formula; symmetry; case; theory; result; expt.
Ga2AlPAs2; I-4m2, tetragonal; biaxially strained by +1% in the (001) plane; PBE; wavenumber of the lowest-lying optical phonon at the Brillouin zone centre (negative if imaginary) 80.99 1/cm; -
MoReS4; -; two-dimensional crystal, ε = +1% along the shortest lattice translation, zero transverse strain; MACE-MPA-0 (machine-learned potential); wavenumber of the lowest-lying optical phonon at the Brillouin zone centre (negative if imaginary) 122.8 1/cm; -
ordered Sc0.5In0.5N; P4/mmm, tetragonal; uniaxial strain ∥ [001]: -0.75%; PBEsol; wavenumber of the lowest-lying optical phonon at the Brillouin zone centre (negative if imaginary) 150.3 1/cm; -
W5Nb; Cmmm, orthorhombic; -; PET-OMat-S (machine-learned potential); wavenumber of the lowest-lying optical phonon at the Brillouin zone centre (negative if imaginary) 61.61 1/cm; -
NbVN2; Pmm2, orthorhombic; -; PET-OMat-S (machine-learned potential); wavenumber of the lowest-lying optical phonon at the Brillouin zone centre (negative if imaginary) 263.4 1/cm; -
Sr2TeO5; C2/c; -; SevenNet-0 (machine-learned potential); wavenumber of the lowest-lying optical phonon at the Brillouin zone centre (negative if imaginary) 54.05 1/cm; -
KBaFe4As4; C2/m, monoclinic; -; MACE-MPA-0 (machine-learned potential); wavenumber of the lowest-lying optical phonon at the Brillouin zone centre (negative if imaginary) 76.71 1/cm; -
SrSnTi2O6; Fm-3m, cubic; -; PBE; "wavenumber of the lowest-lying optical phonon at the Brillouin zone centre (negative if imaginary) -169.8 1/cm; average electronic part of the relative permittivity 7.860; polarization-averaged long-wavelength refractive index 2.804; optical birefringence (extraordinary minus ordinary) 0.000"; -
Mo3Al; Fm-3m, cubic; -; PBE; wavenumber of the lowest-lying optical phonon at the Brillouin zone centre (negative if imaginary) 167.1 1/cm; -
B1 rubidium chloride; -; biaxially strained by -3% in the (001) plane; PBEsol; "wavenumber of the lowest-lying optical phonon at the Brillouin zone centre (negative if imaginary) 99.84 1/cm; average electronic part of the relative permittivity 2.456"; unstrained RbCl (rock-salt, Fm-3m): electronic permittivity = 2.19 (square of optical refractive index)
ordered Sn0.25Si0.75; P3m1, trigonal; uniaxial strain ∥ [1-100]: +2.4%; LDA; wavenumber of the lowest-lying optical phonon at the Brillouin zone centre (negative if imaginary) 70.62 1/cm; -
YFeTe3; Pm-3m, cubic; -; PET-OMat-S (machine-learned potential); wavenumber of the lowest-lying optical phonon at the Brillouin zone centre (negative if imaginary) -119.7 1/cm; -
2H-aluminium nitride; -; -; r2SCAN; wavenumber of the lowest-lying optical phonon at the Brillouin zone centre (negative if imaginary) 250.4 1/cm; -
V2SiN2S2; P-6m2, hexagonal; biaxially strained by -2.4% in the (0001) plane; PBEsol; wavenumber of the lowest-lying optical phonon at the Brillouin zone centre (negative if imaginary) 139.0 1/cm; -
Bi2SeTe2; -; two-dimensional crystal; PBE; wavenumber of the lowest-lying optical phonon at the Brillouin zone centre (negative if imaginary) 34.31 1/cm; -
2H-germanium; -; +3.6% equibiaxial strain in (10-10), other strain components zero; GFN1-xTB (tight binding); wavenumber of the lowest-lying optical phonon at the Brillouin zone centre (negative if imaginary) 55.26 1/cm; -
Sr2Pb2As3Cl3; Cm, monoclinic; -; MACE-MPA-0 (machine-learned potential); wavenumber of the lowest-lying optical phonon at the Brillouin zone centre (negative if imaginary) 25.57 1/cm; -
silicon dioxide; I-42d, tetragonal; -; LDA; wavenumber of the lowest-lying optical phonon at the Brillouin zone centre (negative if imaginary) 134.9 1/cm; -
ScGa2AlN4; P-42m; -; revPBE; wavenumber of the lowest-lying optical phonon at the Brillouin zone centre (negative if imaginary) 179.9 1/cm; -
ordered Mg0.5Zn0.5O; P4/mmm, tetragonal; -; MACE-MPA-0 (machine-learned potential); wavenumber of the lowest-lying optical phonon at the Brillouin zone centre (negative if imaginary) 166.9 1/cm; -
potassium scandium double molybdate; P-3m1, trigonal; at 1.5 GPa; PBEsol; "wavenumber of the lowest-lying optical phonon at the Brillouin zone centre (negative if imaginary) 19.15 1/cm; average electronic part of the relative permittivity 3.434; polarization-averaged long-wavelength refractive index 1.853; optical birefringence (extraordinary minus ordinary) -0.088"; -
PbHgS2; P-4m2; -; PET-OMat-S (machine-learned potential); wavenumber of the lowest-lying optical phonon at the Brillouin zone centre (negative if imaginary) 25.54 1/cm; -
Na2Li2SSe; R3m, rhombohedral; -; SevenNet-0 (machine-learned potential); wavenumber of the lowest-lying optical phonon at the Brillouin zone centre (negative if imaginary) 81.40 1/cm; -
molybdenum monophosphide; P-6m2, hexagonal; -; PET-OMAD-S (machine-learned potential); wavenumber of the lowest-lying optical phonon at the Brillouin zone centre (negative if imaginary) 394.6 1/cm; -